Calculated properties

Compound & Symmetry & Case & Method & Remark & Defect formation enthalpy ΔH$_f$ [eV] \\
\hline
Pd9 V1 Zn2 & P4/mmm & neutral vacancy on the zinc sublattice, 48 atoms per supercell, pure elements as reference & HSE06 hybrid DFT & doubtful: it includes the strain energy of another functional's geometry & 3.0 \\
Ge1 Pd7 & Fm-3m & neutral vacancy on the germanium sublattice, palladium-rich, 32 atoms/cell & SevenNet-l3i5 (machine-learned potential) & - & 0.7 \\